Task: estimate the transition-state theory on r²SCAN+rVV10 result for HfCl4 adsorbed on a full inhibitor layer of dichlorodimethylsilane (bound by SiMe2Cl2 + H* → SiC2H6Cl* + HCl; 2.8 per nm²) on amorphous SiO2 with 4.1 OH per nm² (1.45 nm² cell) (remark: not checked against measurements; one patch of a glass that a learned potential made; the slab has a lower form; with estimated vibrations).
Answer: log10[k_des,mol (s⁻¹)] at 150 °C 12.0

Q: What does transition-state theory on optB88-vdW//r²SCAN+rVV10 give for tetrakis(dimethylamido)zirconium adsorbed on a full inhibitor layer of butanethiol (bound by BuSH → C4H9S* + ½ H2; 5.6 per nm²), less one molecule per cell, on clean TiN(100) surface (in-plane cell area 1.78 nm²) (remark: not checked against measurements; its electronic state is in doubt; the reference layer relaxed to a lower form; with estimated vibrations)?
A: The log10[k_des,mol (s⁻¹)] at 150 °C is 10.3, the log10[k_des,mol (s⁻¹)] at 250 °C is 12.0 and the log10[k_des,mol (s⁻¹)] at 350 °C is 13.1.